1. alpha-CdSO4: MS2 (remark: doubtful: it includes the strain energy of another functional's geometry) heat of formation -1.45 eV/atom [expt.: formation enthalpy = -926.17 kJ/mol, or -1.5999 eV/atom (298 K)]
2. TmGdFe2Ni8 (space group Pmm2): PBE+U heat of formation -0.24 eV/atom